Simulation summary

Crystal & Symmetry & Functional & Result \\
\hline
LiN & Immm & DFT-r2SCAN & density 1.94 g/cm³; energy above competing phases -42 meV/atom; cohesive energy 3.57 eV/atom; states at Fermi level 0.18 per eV per atom \\
IrAs$_{3}$O$_{9}$ & C2/c, No. 15 & DFT-r2SCAN & density 5.17 g/cm³; energy above competing phases 109 meV/atom; cohesive energy 4.22 eV/atom \\